Ni4Mn4H [I4/mmm]; r²SCAN; magnetic moment 2.06 μ_B/atom